Simulation summary

Pt1 S1 Se1, selenium-site chlorine (Cl_Se) in a sheet, 1 in 12 by PBEsol+SOC (remark: doubtful: it includes the strain energy of another functional's geometry) => substitution energy 0.74 eV
orthorhombic Ga2 In1 Pd8 [Immm] by rev-vdW-DF2 (remark: doubtful: it includes the strain energy of another functional's geometry) => formation energy -0.44 eV atom⁻¹
Li3CeBi2 [P-3m1], (10-10) surface, 12.1 Å film by DFT (PBEsol) => net magnetic moment μ 0.17 μ_B/atom
RuAgF6 [R-3] by PBEsol+DMFT => largest persistent d-electron local moment in the paramagnet 2.707 μ_B, largest equal-time local magnetic moment of any d shell 2.906 μ_B
Ni2AgCuAl6 [P3m1], neutral Al vacancy (next to 1 Ag, 6 Al and 4 Ni), 40-atom cell, from the pure elements by PET-OMat-S (machine-learned potential) => E_f 2.04 eV
Li2In2STe3 [C2], Bi substituting for Te (site 1 of 2), 1 in 12 by DFT (r2SCAN) => lattice constant a 13.50 Å, b-axis length 6.406 Å, lattice constant c 6.266 Å, average nearest-neighbor distance at the 4-coordinate dopant site 2.946 Å, volume change per atom 0.578 %
V2Ir9Zn [P4/mmm], Cu substituting for Zn, 1 in 4 by SOGGA => average DOS within approximately ±0.4 eV of the Fermi level 0.771 states/eV per atom
Sb6Se4Te5 [C2/m], Br substituting for Se (3-fold site), 1 in 12 by DFT (LDA) => computed E_LUMO − E_HOMO 0.000 eV
orthorhombic Co1 F3 Na1 [Pnma], (001)-oriented surface, 10.7 Å film by DFT (r2SCAN) (remark: not the ground state) => VBM depth below vacuum 4.97 eV
monoclinic Br2 Cl4 Tl2 W1 [C2/m] by PET-OMat-S (machine-learned potential) => formation energy -1.02 eV atom⁻¹
tetragonal Pt1 Rh2 Ru1 [I-4m2], (100)-oriented surface, 3.8 Å film by HSE03 => average DOS within approximately ±0.2 eV of the Fermi level 1.395 states/eV per atom
monoclinic ordered InGaS1.5Se1.5 [C2], (100)-oriented surface, 4.8 Å film by mBEEF => CBM depth below vacuum 5.24 eV
In7GaP6Sb2 [Cm], neutral In vacancy (site 2 of 5), 32-atom cell, from the pure elements by DFT (r2SCAN) => E_f 3.14 eV
monoclinic Mn1 Ni1 O6 Sc2 [P2_1/c], (010)-oriented surface, 5.3 Å film by hybrid DFT (HSE06) (remark: not the ground state) => average distance from each atom to its closest neighbor 1.885 Å, slab thickness between the outermost nuclei 4.766 Å, shortest interatomic distance 1.770 Å
SrPuO4 [R-3m], N substituting for O (4-fold site), 1 in 16 by DFT (PBEsol) => total magnetic moment per cell 7 μ_B, largest local spin magnetic moment μ_spin 1.965 μ_B
B2 YIn [Pm-3m], neutral carbon interstitial defect (C_i), 32-atom cell, Y-rich by r2SCAN+SOC => E_f 0.28 eV